Simulation summary

With optB88-vdW, we obtain for Pb11Bi in Pmm2 (remark: doubtful) a DOS near E_F (about ±0.4 eV) of 0.522 states/eV per atom. With rev-vdW-DF2, we obtain for In2PI in P-6m2 a computed direct gap E_g,dir of 0.760 eV. With DFT (PBE), we obtain for InYAl2N4 in P-42m (biaxial ε_∥ = +1.5%, (110) plane) a hole effective mass (harmonic mean over directions) of 1.459 m_0, an energy relative to the unstrained structure of 5.035 meV/atom and a mean in-plane stress σ_∥ (positive = tensile) of 4.235 GPa. With r2SCAN meta-GGA, we obtain for MnCoNi6 in P4/mmm (-1.5% [001] uniaxial strain) a DOS near E_F (about ±0.2 eV) of 0.860 states/eV per atom, a DOS spin polarization near E_F of -63.91 % and a largest on-site spin moment of 3.625 μ_B. Calculations on Ge2SiN4 in I-42d (biaxial ε_∥ = -1%, (001) plane) with MACE-MPA-0 (machine-learned potential) yield a volume per atom of 11.0 Å³/atom. Calculations on InGa2P3 in I-4m2 (-3.6% [100] uniaxial strain) with r2SCAN+D3(BJ) yield a frequency of the lowest Γ-point optical mode (negative values denote imaginary frequencies) of 73.83 1/cm, a ⟨ε_∞⟩ of 9.437 and a n_∞ (orientational average) of 3.072. With DFT (PBEsol), we obtain for ordered Hf0.8Zr0.2N in I4/mmm (biaxial ε_∥ = +2%, (001) plane) a volume per atom of 11.8 Å³/atom. Calculations on monoclinic CoGe in C2/m with PET-OMAD-S (machine-learned potential) yield a volume per atom of 12.8 Å³/atom.